Simulation summary

When an isolated sheet of Hf$_2$TiS$_3$Se$_3$ (using the Hf$_2$ZrS$_3$Se$_3$ cell parameters) is calculated with DFT-PBE, the mean distance to the nearest neighbour is 2.556 Å, the height between the outermost atoms is 3.192 Å and the mean distance from the Ti site to its 6 nearest neighbours is 2.546 Å. We ran DFT-PBE on HfS2 (P42/nmc) and found that its lowest optical phonon at the zone centre (negative if imaginary) is -74.82 cm⁻¹. We ran DFT-PBE on In2Al2P3As (R3m) (-3.6% biaxial strain in the (0001) plane) and found that its lattice constant a is 3.944 Å, its lattice constant c is 40.88 Å, its density is 4.083 g/cm³, its mean distance to the nearest neighbour is 2.411 Å, its shortest distance from As to its first shell of neighbours is 2.439 Å and its longest distance from As to its first shell of neighbours is 2.649 Å. We ran DFT (LDA) on ScGa$_2$AlN$_4$ (No. 111) and found that its calculated smallest direct gap is 2.920 eV. We ran DFT-PBE on Ti3Al (P63/mmc) (remark: without LO-TO splitting) and found that its top optical phonon is 306 cm-1. When Zn$_6$Sb$_3$As (No. 166) is calculated with DFT-PBEsol, the volume is 23.1 Å³/atom. We ran DFT-PBEsol on an isolated sheet of AuBr and found that its electron affinity is 3.38 eV. When an isolated sheet of CdCl$_2$ (+1% in-plane uniaxial strain perpendicular to the shortest lattice vector) is calculated with DFT-PBE, the ionization energy is 8.04 eV. When W$_3$MoSe$_8$ (No. 44) (+1.5% strain applied along the [001] axis) is calculated with GFN1-xTB (tight binding), the hole mass (harmonic mean over directions) is 1.263 m_e. When KNbO$_2$S (No. 99) is calculated with HSE06@PBE, the calculated smallest direct gap is 3.182 eV. When 2H-SiC (P63mc) is calculated with GW (G0W0 from PBE), the calculated band gap is 3.17 eV. Measurements on SiC (P63mc) find a band gap of 3.2 eV (2H). We ran HSE06@PBE on InGa2AlAs4 (P-4m2) and found that its calculated smallest direct gap is 1.168 eV.